Computed values

Crystal  Space group  Functional  Surface formation energy [J/m²]
CsCl-type GdRh (110) surface  -  r2SCAN  1.26
ordered MgSnAs$_{0.5}$P$_{1.5}$ (10-1) surface  No. 5  r²SCAN+rVV10  1.01